First-principles data

With r2SCAN+rVV10, we obtain for tetragonal Po2Tl (I4/mmm) a computed band gap of 0.00 eV.